Simulation summary

1. Al5As25B5Ga13Si2 (space group #1), distant pair: GGA-PBEsol (remark: doubtful: the reference from which the result counts may be unsound) binding energy Eb of the defect pair (negative for attraction) 0.264 eV
2. CuMg7Si4 (space group #8), intermediate defect pair: PBEsol+D3(BJ) (remark: doubtful: it includes the strain energy of another functional's geometry) binding energy Eb of the defect pair (negative for attraction) 0.882 eV
3. CdGa5In2S2Se6 (space group #8), distant pair: r2SCAN+D4 (remark: doubtful: it includes the strain energy of another functional's geometry) binding energy Eb of the defect pair (negative for attraction) 0.102 eV
4. In2Pd16Ti9 (space group #8), dopants on nearby sites: PET-MAD-S 1.6 (machine-learned potential) binding energy Eb of the defect pair (negative for attraction) 0.442 eV
5. Al6GaHf4Zn5 (space group #8), distant pair: HSE (remark: doubtful: it includes the strain energy of another functional's geometry) binding energy Eb of the defect pair (negative for attraction) 0.034 eV
6. MnRu7Si4 (space group #8), intermediate defect pair: r²SCAN (remark: doubtful: it includes the strain energy of another functional's geometry) binding energy Eb of the defect pair (negative for attraction) -0.137 eV
7. Ag3Bi8CdS15 (space group #8), distant pair: HSE (remark: doubtful: it includes the strain energy of another functional's geometry) binding energy Eb of the defect pair (negative for attraction) 0.126 eV
8. AsN5TaZr5 (space group #1), intermediate defect pair: r2SCAN-L (remark: doubtful: it includes the strain energy of another functional's geometry) binding energy Eb of the defect pair (negative for attraction) -1.117 eV
9. Ag2In9Pb (space group Cm), close pair: GGA-PBEsol (remark: doubtful: the k-mesh, or the interpolation on it, may be too coarse) binding energy Eb of the defect pair (negative for attraction) 0.001 eV
10. Ag10FeCu5 (space group Cm), close pair: EAM (force field) binding energy Eb of the defect pair (negative for attraction) -0.012 eV
11. C10N2O3Zr15 (space group #2), distant pair: HISS (remark: doubtful: it includes the strain energy of another functional's geometry) binding energy Eb of the defect pair (negative for attraction) -0.034 eV
12. Be7FeCu8 (space group Cmmm), middle pair: DFT-LDA (remark: doubtful: it includes the strain energy of another functional's geometry) binding energy Eb of the defect pair (negative for attraction) 0.037 eV